Ta_Mo defect in freestanding single-layer 2H-MoS2 at +4% biaxial strain
functional: HSE
remark: a lower bound, as the guest's own compounds aren't counted; not checked against measurements
E^f(q = 0) at the Mo-rich limit, Ta chemical potential set by bulk bcc Ta: -0.96 eV
E^f(q = 0) at the S-rich limit, Ta chemical potential set by bulk bcc Ta: -3.73 eV